DFT results

| Formula | Symmetry | Case | Method | Mean transverse normal strain [%] |
|---|---|---|---|---|
| chalcopyrite AlAgS2 | I-42d | uniaxial strain ε = -1% along [001] | r²SCAN | 0.395 |
| AgCNS | R3m | uniaxial strain ε = +1.5% along [1-100] | r²SCAN | -0.624 |
| wurtzite CdS | - | uniaxial strain ε = +1% along [1-100] | r²SCAN | -0.369 |
| SnGe3Si6 | I-4m2 | -2% uniaxial strain along [110] | r²SCAN | 0.557 |